Calculated properties

Task: estimate the r2SCAN result for Co$_{3}$NiCu$_{8}$ (P3m1).
Answer: ΔH$_{f}$ 0.03 eV per atom

Q: What does optB86b-vdW give for HfTe2 (Fd-3m)?
A: The ΔH$_{f}$ is -0.79 eV per atom.

Task: estimate the r2SCAN result for Cu$_{6}$Mg$_{3}$Zn$_{4}$Al$_{4}$Se$_{16}$ (P1).
Answer: ΔH$_{f}$ -0.82 eV per atom

Q: What does r2SCAN give for Li$_{6}$CdGe$_{3}$Te$_{2}$Se$_{4}$S$_{4}$ (P1)?
A: The ΔH$_{f}$ is -0.87 eV per atom.